Formula, System, Theory, Remark, Result
gaseous HfMe(NMe2), name: (dimethylamido)(methyl)hafnium, ωB97M-V//ωB97X-D3(BJ), not checked against measurements; the spin-orbit correction may lower a closed shell slightly too much, vertical ionization potential 6.39 eV; AIE 6.19 eV
gaseous GeCl3(OCH2CF3), "name: trichloro(2,2,2-trifluoroethoxy)germane", B2GP-PLYP-D3(BJ)//ωB97X-D3(BJ), not checked against measurements, vertical ionization potential 11.71 eV; AIE 10.77 eV; vertical electron affinity EA_v 0.33 eV; EA (adiabatic) 1.91 eV; anion vertical detachment energy 3.65 eV
gaseous CF2BrCF2Br, "name: 1,2-dibromotetrafluoroethane", CCSD(T)//ωB97X-D3(BJ), -, vertical ionization potential 11.39 eV; AIE 10.68 eV
gaseous Hf(NMe2)3(OiPr), name: tris(dimethylamido)(isopropoxo)hafnium, PBE0-D3(BJ)//ωB97X-D3(BJ), not checked against measurements, vertical ionization potential 7.28 eV; AIE 6.76 eV
gaseous GaCl2(OH2), name: aquadichlorogallium, PBE0-D3(BJ)//ωB97X-D3(BJ), not checked against measurements, vertical ionization potential 8.57 eV; AIE 7.02 eV; vertical electron affinity EA_v 1.72 eV; adiabatic electron affinity (anion is a weakly bound complex of fragments) 2.90 eV; negative-ion vertical detachment energy (ion made up of loosely held fragments) 4.04 eV
gaseous AlMe2(NH3), name: amminedimethylaluminium, PBE0-D3(BJ)//ωB97X-D3(BJ), not checked against measurements, vertical ionization potential 5.91 eV; AIE 4.95 eV; vertical electron affinity EA_v 0.09 eV; EA (adiabatic) 0.21 eV; anion vertical detachment energy 0.40 eV
gaseous CoI(CO), name: carbonyliodocobalt, B2GP-PLYP-D3(BJ)//ωB97X-D3(BJ), not checked against measurements; the double hybrid and the other functionals disagree; an electronic state is unsure, vertical ionization potential 9.34 eV
gaseous Be(OH)2, name: dihydroxoberyllium, B2GP-PLYP-D3(BJ)//ωB97X-D3(BJ), not checked against measurements, vertical ionization potential 11.95 eV; AIE 11.53 eV
gaseous SiCl2(NHtBu), name: (tert-butylamido)dichlorosilicon, PBE0-D3(BJ)//ωB97X-D3(BJ), not checked against measurements, vertical ionization potential 7.97 eV; AIE 6.71 eV; vertical electron affinity EA_v 1.06 eV; EA (adiabatic) 2.09 eV; anion vertical detachment energy 3.04 eV
gaseous Pd(acac)2, name: bis(acetylacetonato)palladium, B2GP-PLYP-D3(BJ)//ωB97X-D3(BJ), not checked against measurements, vertical ionization potential 8.19 eV; AIE 7.88 eV; EA (adiabatic) 1.06 eV; anion vertical detachment energy 2.39 eV
gaseous Ge(OH)(OiPr), name: hydroxo(isopropoxo)germanium, CCSD(T)//ωB97X-D3(BJ), not checked against measurements, vertical ionization potential 9.88 eV; AIE 9.22 eV; EA (adiabatic) 0.16 eV; anion vertical detachment energy 0.37 eV
gaseous Zr(NEtMe), name: (ethylmethylamido)zirconium, r2SCAN-D4//ωB97X-D3(BJ), not checked against measurements; a ground state's spin is unsure, vertical ionization potential 5.50 eV; first adiabatic ionization energy (cation relaxes to a rearranged structure) 5.38 eV; vertical electron affinity EA_v 0.51 eV; EA (adiabatic) 0.61 eV
gaseous RhClBr, name: bromochlororhodium, r2SCAN-D4//ωB97X-D3(BJ), not checked against measurements, vertical ionization potential 9.42 eV; vertical electron affinity EA_v 3.15 eV; EA (adiabatic) 3.23 eV; anion vertical detachment energy 3.32 eV
gaseous Se(tBu)Cl, name: (tert-butyl)chloroselenium, CCSD(T)//ωB97X-D3(BJ), not checked against measurements, vertical ionization potential 8.57 eV; AIE 8.47 eV; EA (adiabatic) 1.42 eV; anion vertical detachment energy 2.78 eV
gaseous Mn(MeCp), name: (methylcyclopentadienyl)manganese, r2SCAN-D4//ωB97X-D3(BJ), -, vertical ionization potential 6.94 eV; AIE 6.74 eV
gaseous [ZnBr2]2, name: zinc dibromide dimer, r2SCAN-D4//ωB97X-D3(BJ), this method's mean absolute error is over its lab check's limit, vertical ionization potential 9.50 eV
gaseous GeH(OMe), name: hydrido(methoxo)germanium, PBE0-D3(BJ)//ωB97X-D3(BJ), not checked against measurements, vertical ionization potential 9.23 eV; AIE 8.67 eV; vertical electron affinity EA_v 0.48 eV; EA (adiabatic) 0.69 eV; anion vertical detachment energy 0.82 eV
gaseous CoI(CO)2, name: dicarbonyliodocobalt, CCSD(T)//ωB97X-D3(BJ), not checked against measurements; lacks the spin-orbit correction, vertical ionization potential 8.67 eV
gaseous P(OMe)3, name: trimethoxyphosphine, ωB97M-V//ωB97X-D3(BJ), not checked against measurements, vertical ionization potential 9.20 eV; AIE 8.16 eV
gaseous InO, name: indium monoxide, CCSD(T)//ωB97X-D3(BJ), not checked against measurements, vertical ionization potential 9.13 eV; adiabatic ionization energy (cation is a weakly bound complex of fragments) 8.85 eV; vertical electron affinity EA_v 2.24 eV; EA (adiabatic) 2.41 eV; anion vertical detachment energy 2.39 eV
gaseous BCl(NEtMe), name: chloro(ethylmethylamido)boron, B2GP-PLYP-D3(BJ)//ωB97X-D3(BJ), not checked against measurements, vertical ionization potential 7.74 eV; AIE 6.20 eV; vertical electron affinity EA_v 0.02 eV; EA (adiabatic) 0.45 eV; anion vertical detachment energy 1.04 eV
gaseous GeMe3(NSi2H6), name: (disilylamino)trimethylgermane, PBE0-D3(BJ)//ωB97X-D3(BJ), not checked against measurements, vertical ionization potential 8.67 eV; AIE 8.26 eV
gaseous HfF4(AsH3), name: (arsine)tetrafluorohafnium, r2SCAN-D4//ωB97X-D3(BJ), not checked against measurements, vertical ionization potential 11.07 eV; adiabatic ionization energy (cation is a weakly bound complex of fragments) 9.58 eV; EA (adiabatic) 0.50 eV; anion vertical detachment energy 1.66 eV
gaseous isoprene, "name: 2-methyl-1,3-butadiene", ωB97M-V//ωB97X-D3(BJ), -, vertical ionization potential 8.76 eV; AIE 8.55 eV
gaseous SnMe2(NMe2), name: (dimethylamido)dimethyltin, PBE0-D3(BJ)//ωB97X-D3(BJ), not checked against measurements, vertical ionization potential 6.69 eV; AIE 6.01 eV; vertical electron affinity EA_v 0.96 eV; EA (adiabatic) 1.58 eV; anion vertical detachment energy 2.24 eV
gaseous RuI2(CO)4, name: tetracarbonyldiiodoruthenium, r2SCAN-D4//ωB97X-D3(BJ), not checked against measurements, vertical ionization potential 8.24 eV; first adiabatic ionization energy (cation relaxes to a rearranged structure) 8.04 eV; adiabatic electron affinity (anion is a weakly bound complex of fragments) 1.78 eV
gaseous AlH2Ph, name: dihydrido(phenyl)aluminium, ωB97M-V//ωB97X-D3(BJ), not checked against measurements, vertical ionization potential 9.23 eV; AIE 8.92 eV; vertical electron affinity EA_v 0.13 eV; EA (adiabatic) 0.32 eV; anion vertical detachment energy 0.93 eV
gaseous PtF5, name: platinum pentafluoride, B2GP-PLYP-D3(BJ)//ωB97X-D3(BJ), not checked against measurements; spin-contaminated, vertical ionization potential 13.14 eV
gaseous MoCl2(CO)2, name: dicarbonyldichloromolybdenum, PBE0-D3(BJ)//ωB97X-D3(BJ), not checked against measurements, vertical ionization potential 8.78 eV; AIE 8.45 eV; vertical electron affinity EA_v 2.39 eV; EA (adiabatic) 2.82 eV; anion vertical detachment energy 3.20 eV
gaseous RuCpMe(CO), name: carbonyl(cyclopentadienyl)(methyl)ruthenium, PBE0-D3(BJ)//ωB97X-D3(BJ), not checked against measurements, vertical ionization potential 7.56 eV; AIE 7.17 eV; vertical electron affinity EA_v 0.86 eV; EA (adiabatic) 1.33 eV; anion vertical detachment energy 1.71 eV
gaseous AlF, name: aluminium monofluoride, r2SCAN-D4//ωB97X-D3(BJ), this method's mean absolute error is over its lab check's limit, vertical ionization potential 9.47 eV
gaseous POI2, name: diiodooxophosphorus, ωB97M-V//ωB97X-D3(BJ), not checked against measurements, vertical ionization potential 8.95 eV; AIE 8.22 eV; vertical electron affinity EA_v 3.00 eV; EA (adiabatic) 3.84 eV; anion vertical detachment energy 4.07 eV